the study of a defect (r²SCAN+rVV10, against HSE06's band edges) predicts that P on S's site in (As4S4)(S8)4 (C222) has a defect formation energy for a midgap Fermi level, minimized over the allowed atomic chemical potentials of 1.86 eV. r2SCAN meta-GGA gives LuWN3 (C2/c) an optical permittivity ε_opt of 6.61, a wavenumber of the lowest optical phonon at the Γ point of 64 1/cm and a wavenumber of the highest vibrational mode at the Brillouin zone center with TO–LO splitting of 1053 1/cm.